Calculated properties

compound  symmetry  system  method  calculated band gap [eV]
GeSeTe  #12  2D slab, 1 layer  DFT-LDA  0.00